First-principles data

When melt-quenched amorphous Ge47S53 is calculated with r2SCAN+rVV10 (remark: a learned potential made the glass; this method failed its lab check; its conductivities tend to be low), the thermal conductivity (Allen-Feldman, 600 K) is 0.260 W m-1 K-1.